Crystal & Symmetry & System & Functional & Remark & Result \\
\hline
tungsten molybdenum carbide (WMoC2) & Imm2, #44 & (100) surface, 5.8 Å thick film & PET-OMAD-S (machine-learned potential) & - & surface energy 3.75 J/m^2 \\
cesium rubidium hydride (CsRb3H4) & Pm-3m, #221 & neutral Rb-site vacancy (V_{Rb}), supercell size: 32 atoms & PBEsol & doubtful: the moment doesn't fit the electron count, so bands are partly filled on this k-mesh & M_tot per cell 0.707 Bohr magnetons; largest on-site spin moment 0.027 Bohr magnetons \\